Computed values

Compound & Space group & Case & Method & Share of the lattice thermal conductivity that is tunnelling between modes at 300 K by the Boltzmann equation in r2SCAN, with one element's mass changed [%] & Share of the heat-carrying phonons' scattering that is by four-phonon collisions at 300 K by the Boltzmann equation in r2SCAN, with one element's mass changed [%] & Free path beyond which half of the heat is carried at 300 K by the Boltzmann equation in r2SCAN, with one element's mass changed [nm] & Lattice thermal conductivity along a at 300 K by the Boltzmann equation in r2SCAN, with one element's mass changed [W/(m K)] & Lattice thermal conductivity along b at 300 K by the Boltzmann equation in r2SCAN, with one element's mass changed [W/(m K)] & Lattice thermal conductivity along c at 300 K by the Boltzmann equation in r2SCAN, with one element's mass changed [W/(m K)] \\
\hline
Tl2PdAs4Se8 & P-1 & temperature: 300, mass of: Tl, mass: 23.0 & Boltzmann equation in r2SCAN+rVV10, with Tl's mass set to 23 & 27.97 & 16.0 & 6.4 & 0.82 & 0.47 & 0.33 \\
In6TeO12 & R-3 & temperature: 300, mass of: In, mass: 45.0 & Boltzmann equation in r2SCAN, with In's mass set to 45 & 12.02 & 14.8 & 47.9 & 5.72 & 5.72 & 7.47 \\
tetragonal Be$_2$MgS$_3$ & No. 119 & temperature: 300, grain: 20, mass of: Mg, mass: 65.4 & Boltzmann equation in r2SCAN, with Mg's mass set to 65.4 & 0.47 & 5.4 & 101.9 & 27.94 & 27.94 & 13.98 \\
tetragonal CdHgSe$_2$ & No. 115 & temperature: 300, mass of: Se, mass: 32.1 & Boltzmann equation in r2SCAN+rVV10, with Se's mass set to 32.1 & 13.17 & 47.8 & 5.0 & 0.87 & 0.87 & 0.54 \\
orthorhombic Hf$_3$CO$_4$ & No. 63 & temperature: 300, mass of: Hf, mass: 45.0 & Boltzmann equation in r2SCAN, with Hf's mass set to 45 & 3.00 & 7.0 & 88.1 & 17.72 & 15.41 & 18.67 \\
ScAl(BO3)2 & R-3 & temperature: 300, grain: 20, mass of: Al, mass: 45.0 & Boltzmann equation in r2SCAN, with Al's mass set to 45 & 2.00 & 3.0 & 42.1 & 20.32 & 20.32 & 16.40 \\
tetragonal Pt$_5$SeS$_4$ & No. 84 & temperature: 300, mass of: Pt, mass: 106.4 & Boltzmann equation in r2SCAN, with Pt's mass set to 106.4 & 0.50 & 7.7 & 210.0 & 53.87 & 53.87 & 49.00 \\
cubic Ba$_4$GeSb$_4$ & No. 218 & temperature: 300, mass of: Ba, mass: 300.0 & Boltzmann equation in r2SCAN+rVV10, with Ba's mass set to 300 & 17.71 & 3.9 & 84.4 & 1.22 & 1.22 & 1.22 \\
chalcopyrite CdGeP2 & I-42d & temperature: 300, mass of: Ge, mass: 118.7 & Boltzmann equation in r2SCAN, with Ge's mass set to 118.7 & 0.60 & 12.9 & 313.6 & 16.94 & 16.94 & 17.14 \\
cubic MoIn$_2$N$_4$ & No. 227 & temperature: 300, grain: 20, mass of: Mo, mass: 183.8 & Boltzmann equation in r2SCAN+rVV10, with Mo's mass set to 183.8 & 2.75 & 5.8 & 123.0 & 17.52 & 17.52 & 17.52 \\
Mo2Se3S & P-6m2 & temperature: 300, mass of: Mo, mass: 183.8 & Boltzmann equation in r2SCAN+rVV10, with Mo's mass set to 183.8 & 0.07 & 1.9 & 135.8 & 52.30 & 52.30 & 1.18 \\
orthorhombic Li$_2$KAs & No. 59 & temperature: 300, mass of: Li, mass: 23.0 & Boltzmann equation in r2SCAN, with Li's mass set to 23 & 7.00 & 10.0 & 8.7 & 3.19 & 1.63 & 1.22 \\
rhombohedral AlGaLa$_2$O$_6$ & No. 148 & temperature: 300, mass of: Ga, mass: 27.0 & Boltzmann equation in r2SCAN, with Ga's mass set to 27 & 12.97 & 13.7 & 2.7 & 4.84 & 4.84 & 6.37 \\
wurtzite BeO & P63mc & temperature: 300, grain: 20, mass of: O, mass: 21.1 & Boltzmann equation in r2SCAN+rVV10, with O's mass set to 21.1 & 0.00 & 3.0 & 83.6 & 291.81 & 291.81 & 288.04 \\
tetragonal Mg$_3$Pb$_2$Ca$_2$Tl$_2$Ge$_4$S$_{16}$ & No. 122 & temperature: 300, mass of: Ca, mass: 207.2 & Boltzmann equation in r2SCAN, with Ca's mass set to 207.2 & 47.48 & 15.2 & 33.2 & 0.47 & 0.47 & 0.54 \\
trigonal MoW$_2$S$_6$ & No. 156 & temperature: 300, mass of: W, mass: 96.0 & Boltzmann equation in r2SCAN+rVV10, with W's mass set to 96 & 0.09 & 1.9 & 187.8 & 120.91 & 120.91 & 1.97 \\
CsSnBi & Imm2 & temperature: 300, mass of: Cs, mass: 23.0 & Boltzmann equation in r2SCAN, with Cs's mass set to 23 & 15.38 & 20.8 & 16.2 & 0.37 & 0.36 & 0.35 \\
Be3TeSe2 & Imm2 & temperature: 300, mass of: Te, mass: 79.0 & Boltzmann equation in r2SCAN+rVV10, with Te's mass set to 79 & 0.24 & 9.1 & 125.9 & 82.93 & 75.74 & 78.38 \\
sulvanite-type copper vanadium telluride & - & temperature: 300, mass of: V, mass: 180.9 & Boltzmann equation in r2SCAN, with V's mass set to 180.9 & 0.81 & 8.9 & 109.1 & 5.82 & 5.82 & 5.82 \\
delafossite CoCuO$_2$ & No. 166 & temperature: 300, mass of: Co, mass: 192.2 & Boltzmann equation in r2SCAN, with Co's mass set to 192.2 & 0.08 & 15.0 & 185.0 & 93.17 & 93.17 & 69.21 \\
monoclinic InSiAsO$_6$ & No. 10 & temperature: 300, mass of: As, mass: 28.1 & Boltzmann equation in r2SCAN, with As's mass set to 28.1 & 2.46 & 3.2 & 69.1 & 23.80 & 20.14 & 16.70 \\
wurtzite aluminum antimonide & - & temperature: 300, mass of: Al, mass: 70.5 & Boltzmann equation in r2SCAN+rVV10, with Al's mass set to 70.5 & 0.08 & 22.6 & 726.7 & 36.14 & 36.14 & 35.40 \\
tetragonal CdHgS$_2$ & No. 115 & temperature: 300, mass of: Hg, mass: 112.4 & Boltzmann equation in r2SCAN+rVV10, with Hg's mass set to 112.4 & 10.02 & 53.5 & 5.2 & 1.25 & 1.25 & 1.00 \\
monoclinic Na$_2$GeSi$_3$P$_6$ & No. 5 & temperature: 300, mass of: Ge, mass: 28.1 & Boltzmann equation in r2SCAN, with Ge's mass set to 28.1 & 36.85 & 23.8 & 3.6 & 1.61 & 1.49 & 0.46 \\
tetragonal MgCuAgGeTe$_4$ & No. 82 & temperature: 300, mass of: Cu, mass: 107.9 & Boltzmann equation in r2SCAN, with Cu's mass set to 107.9 & 3.04 & 17.5 & 96.9 & 2.16 & 2.16 & 2.09 \\
monoclinic Nb$_4$CaSr$_2$O$_8$Te & No. 11 & temperature: 300, mass of: Ca, mass: 137.3 & Boltzmann equation in r2SCAN, with Ca's mass set to 137.3 & 3.31 & 4.9 & 19.6 & 12.46 & 12.51 & 1.92 \\
ZrTiRu2Ir2Al2 & P-4m2 & temperature: 300, mass of: Ir, mass: 102.9 & Boltzmann equation in r2SCAN, with Ir's mass set to 102.9 & 1.00 & 3.0 & 47.4 & 22.15 & 22.15 & 22.47 \\
monoclinic CaSrB$_{12}$O$_8$N$_8$ & No. 5 & temperature: 300, mass of: Sr, mass: 152.0 & Boltzmann equation in r2SCAN, with Sr's mass set to 152 & 6.73 & 14.3 & 10.2 & 4.32 & 17.02 & 2.24 \\
cubic CeBa$_6$O$_8$ & No. 225 & temperature: 300, mass of: Ba, mass: 226.0 & Boltzmann equation in r2SCAN, with Ba's mass set to 226 & 19.71 & 17.3 & 6.6 & 1.56 & 1.56 & 1.56 \\
monoclinic GaCuTeS & No. 9 & temperature: 300, mass of: Te, mass: 79.0 & Boltzmann equation in r2SCAN, with Te's mass set to 79 & 1.17 & 9.7 & 219.0 & 7.62 & 6.70 & 8.24 \\
cubic Pd$_6$CeO$_8$ & No. 225 & temperature: 300, mass of: Ce, mass: 91.2 & Boltzmann equation in r2SCAN, with Ce's mass set to 91.2 & 0.84 & 4.5 & 189.0 & 34.78 & 34.78 & 34.78 \\
rhombohedral Al$_3$GaO$_6$ & No. 146 & temperature: 300, grain: 20, mass of: Ga, mass: 27.0 & Boltzmann equation in r2SCAN, with Ga's mass set to 27 & 2.19 & 3.1 & 49.1 & 26.16 & 26.16 & 27.36 \\